First-principles data

rock-salt CaS (space group Fm-3m), at 1 GPa; HSE06@PBE; computed bandgap: 3.46 eV [expt.: CaS (Fm-3m) at ambient pressure: band gap 4.4 eV]
PtAg2 (space group P-3m1), on the lattice of PtCu2; PBEsol; computed bandgap: 0.00 eV